Simulation summary

Zr3Ti2Bi3 intermetallic (P63/mcm, #193) / r²SCAN / largest atomic moment 0.19 μB / magnetisation 0.07 T / size of the spin polarisation at Fermi level 7 % / lead of parallel spins over the best other order 1 meV per magnetic atom
K2PdI3Cl (Amm2, #38) / r2SCAN+rVV10 / net moment 0.00 μB/atom
EuAsO2I (Cmcm, #63) / r²SCAN / net moment 1.40 μB/atom
V13Al3 intermetallic (Pm-3m, #221) / r²SCAN / largest atomic moment 1.63 μB / size of the spin polarisation at Fermi level 60 % / lead of parallel spins over the best other order -125 meV per magnetic atom
Ag2VO2(PO4) (C2/m, #12) / r²SCAN / net moment 0.00 μB/atom
KFe2Mo2O10H3 (C2/m, #12) / r2SCAN+U / net moment 0.00 μB/atom
Pb2TiReO6 (lead titanium rhenium oxide) (P-1, #2) / HSE / largest atomic moment 1.37 μB / magnetisation 0.00 T / lead of parallel spins over the best other order -104 meV per magnetic atom
CuVI3 (copper vanadium iodide) (R-3c, #167) / GGA-PBE / density 5.49 g/cm³ / energy above competing phases 176 meV/atom / cohesive energy 2.80 eV/atom
filled β-Mn-type Mo3Ni2N / r²SCAN / net moment 0.00 μB/atom
K3CuF6 (potassium copper fluoride) (Fm-3m, #225) / r²SCAN / calculated least direct gap 2.36 eV
antiperovskite Co3SnC (Pm-3m, #221) / r²SCAN / net moment 0.58 μB/atom
Mn4Rh3Te4 (manganese rhodium telluride) (Amm2, #38) / r2SCAN+rVV10 / energy of formation -0.44 eV/atom
CoPtO4 (cobalt platinum oxide) (Pmn21, #31) / r²SCAN / density 9.13 g/cm³ / energy above competing phases 30 meV/atom / cohesive energy 4.47 eV/atom / states at Fermi level 0.28 per eV per atom
TaSbIF7 (P-1, #2), no spin / r2SCAN+rVV10 / energy of formation -2.78 eV/atom
BaCaSbF (P21/c, #14), no spin / r2SCAN+rVV10 / calculated least direct gap 0.95 eV
Rb2CuBr6 (rubidium copper bromide) (C2/c, #15) / r2SCAN+rVV10 / largest atomic moment 0.49 μB / magnetisation 0.00 T / lead of parallel spins over the best other order -1 meV per magnetic atom
CaAgSnF (calcium silver tin fluoride) (P4/nmm, #129), no spin / r²SCAN / volume 20.7 Å³/atom
fcc MoH / r²SCAN / volume 8.7 Å³/atom
Au3In intermetallic (R-3m, #166) / r²SCAN / bulk modulus 128 GPa
Zr5Sn3N (zirconium tin nitride) (P63/mcm, #193) / GGA-PBE / net moment 0.00 μB/atom
YbPt2Si (ytterbium platinum silicide) (Cmcm, #63), no spin / r²SCAN / density 14.37 g/cm³ / cohesive energy 5.61 eV/atom / states at Fermi level 0.83 per eV per atom
NiCoO(PO4) (C2/c, #15) / r2SCAN+rVV10 / largest atomic moment 1.63 μB / magnetisation 0.00 T
NdIrSi3 (I4mm) / GGA-PBE / density 7.81 g/cm³ / energy above competing phases -47 meV/atom / states at Fermi level 0.30 per eV per atom
InSiI5 (C2/c, #15) / r2SCAN+rVV10 / net moment 0.00 μB/atom
NaCaVF5 (sodium calcium vanadium fluoride) (Pmc21, #26) / r2SCAN+U / density 3.63 g/cm³ / energy above competing phases 39 meV/atom
Cs2GaSbBr6 (Fm-3m) / r2SCAN+rVV10 / net moment 0.00 μB/atom
NaAsSe2 (Cc, #9) / r²SCAN / density 3.96 g/cm³ / energy above competing phases -38 meV/atom / cohesive energy 2.90 eV/atom
TlMgCl3 (thallium magnesium chloride) (Pnma, #62) / r2SCAN+rVV10 / share of Tl s in the valence edge 26 %
KNiCoS2 (potassium nickel cobalt sulfide) (I-4m2, #119) / r²SCAN / density 3.98 g/cm³ / energy above competing phases 20 meV/atom / cohesive energy 3.98 eV/atom / states at Fermi level 0.37 per eV per atom
double perovskite Cs2KBiCl6 / r2SCAN+rVV10 / density 3.43 g/cm³ / energy above competing phases 24 meV/atom / cohesive energy 3.23 eV/atom
FeOCl-type TiNBr / HSE / calculated least direct gap 1.57 eV
K2MgC4 (potassium magnesium carbide) (P42/nnm, #134) / r²SCAN / energy of formation 0.19 eV/atom